the reaction MoCpCl* → MoCl* + (Cp)* on Mo(110) was studied in rev-vdW-DF2 (remark: this method puts whole depositions too far uphill), where its reaction energy with each species adsorbed separately equals 0.32 eV. the reaction RuO(dmbd)* → RuO* + dmbd* on Ru(10-15) (dmbd: 2,3-dimethylbutadiene) was studied in RPBE//rev-vdW-DF2 (remark: this method puts whole depositions too far uphill), where its reaction energy with each species adsorbed separately equals -0.75 eV. The reaction C-H* + RuO4 → C-(RuO4·H)* at a full inhibitor layer of butyltrihydroxysilane (bound by Si(nBu)(OH)3 → SiC4H11O3* + H*; 2.8 per nm²) on methylated a-SiO₂ representing SiOCH, with surface densities of 2.8 nm⁻² for Si-CH₃ and 1.4 nm⁻² for OH (1.45 nm² surface unit cell) was studied in HSE06-D3(BJ)//r²SCAN+rVV10 (remark: not checked against measurements; one patch of a glass that a learned potential made; the slab may have a lower form), where its ΔE, separated reactants → adsorbed products equals -1.67 eV. Within rev-vdW-DF2 on r²SCAN+rVV10 geometries, the reaction Si-O + H2 → Si-H + H-O of one molecule with one Si-O bond in B/P co-doped amorphous silica (3 B and 2 P per 14 Si, Si₂₈B₆P₄O₇₅ supercell) (minimum over the sampled bonds of this type) (remark: the same calculation in r2SCAN+rVV10 missed its lab check on reaction energies; the glass is a bond-switching model; includes a lasting rearrangement of the glass) is found to have a reaction energy ΔE referenced to the isolated molecule and the bare glass, negative if favorable of 0.45 eV. Within rev-vdW-DF2, scission of Al(CH₃)₂BrCl* into Al(CH₃)₂Br* and Cl* on γ-TiAl(110) terminated by Al (remark: this method puts whole depositions too far uphill) is found to have a reaction energy with each species adsorbed separately of -0.03 eV. CO* → C* + O* on CO-precovered Rh(111) (6.0 CO/nm²) (1.01 nm² surface supercell) was studied in RPBE//rev-vdW-DF2 (remark: not checked against measurements), where its reaction energy with each species adsorbed separately equals 1.66 eV. Within rev-vdW-DF2//r²SCAN+rVV10, the reaction [C5H13O2Si]* + Ru(tmm)(CO)3 → [C5H13O2Si]Ru(tmm)(CO)2* + CO (Ru(tmm)(CO)3 = tricarbonyl(trimethylenemethane)ruthenium) at a full inhibitor layer of trimethoxy(propyl)silane (bound by Si(nPr)(OMe)3 → SiC5H13O2* + CH2O* + ½ H2; 2.0 per nm²) on bare (110) face of tungsten (1.48 nm² surface unit cell) (remark: not checked against measurements; the separated products may be too high) is found to have an overall energy change of reaction from isolated reactants to isolated products of 1.65 eV. The reaction O-H* + Ru(tmm)(CO)3 → O-Ru(CO)3(tmm·H)* (Ru(tmm)(CO)3 = tricarbonyl(trimethylenemethane)ruthenium) at a full inhibitor layer of (dimethylamino)trimethylsilane (bound by SiMe3(NMe2) + H* → SiC3H9* + C2H7N; 2.5 per nm²) on a-HfO₂ (6.7 OH/nm²) (1.19 nm² surface unit cell) was studied in ωB97M-V//r²SCAN+rVV10 (remark: not checked against measurements; one patch of a glass that a learned potential made), where its ΔE, separated reactants → adsorbed products equals 0.25 eV. Within rev-vdW-DF2, the reaction Ta(cyclo[CCHCHCHCH])* → Ta* + cyclo[CCHCHCHCH]* on Al-terminated Al3Ta(110) (remark: this method puts whole depositions too far uphill) is found to have a reaction energy with each species adsorbed separately of 2.19 eV. The reaction MoCl5 → MoCl4* + Cl* at a full inhibitor layer of hexafluoroacetylacetone (enol) (bound by Hhfac → C5HO2F6* + ½ H2; 2.8 per nm²) on bare TiN(100) (1.78 nm² cell) was studied in optB88-vdW//r²SCAN+rVV10 (remark: not checked against measurements; a product has no bond to the surface, and might desorb; other bonds change too), where its ΔE, separated reactants → adsorbed products equals -0.97 eV. Within ωB97M-V//r²SCAN+rVV10, the reaction O-H* + Hf(NMe2)4 → O-Hf(NMe2)3* + HNMe2 (Hf(NMe2)4 = tetrakis(dimethylamido)hafnium) at a full inhibitor layer of butanethiol (bound by BuSH + OH* → C4H9S* + H2O; 3.1 per nm²) on a-Ta₂O₅ (4.7 OH/nm²) (1.27 nm² surface unit cell) (remark: not checked against measurements; one patch of a glass that a learned potential made; the slab has a lower form) is found to have a ΔE, separated reactants → adsorbed products of -2.15 eV and an overall energy change of reaction from isolated reactants to isolated products of -1.60 eV. Within r²SCAN+rVV10//rev-vdW-DF2, the reaction Mo(OH)* → Mo* + OH* on Mo/N-terminated β-Mo2N(001) (remark: this method puts whole depositions too far uphill) is found to have a reaction energy with each species adsorbed separately of 0.82 eV. Al(N(CH₃)₂)2F → Al(N(CH₃)₂)F + N(CH₃)₂ (all species adsorbed, CoAl(110), Al/Co termination) was studied in RPBE//rev-vdW-DF2 (remark: this method puts whole depositions too far uphill), where its reaction energy with each species adsorbed separately equals 0.19 eV. The etch step HCl(g) → Cl (on 2 In) + H (on 1 O) (HCl splitting its H-Cl bond, starting over In and O) on bare bixbyite In₂O₃(111) slab (1.78 nm² supercell) was studied in HSE06-D3(BJ)//r²SCAN+rVV10 (remark: not checked against measurements), where its energy of the product state with respect to the non-interacting reactants equals -2.79 eV. Within r²SCAN+rVV10//rev-vdW-DF2, SiBrI* dissociation into SiBr* and I* on the Si-terminated C49-TiSi₂(021) surface (a < c < b) (remark: not checked against measurements) is found to have a reaction energy with each species adsorbed separately of -1.05 eV. Within r²SCAN+rVV10//rev-vdW-DF2, the step in which adsorbed CHCHC(CHC)CHC and adsorbed O react to give adsorbed CCHC(CHC)CHC and adsorbed OH on Ni(111) (remark: not checked against measurements) is found to have a reaction energy with each species adsorbed separately of 0.15 eV.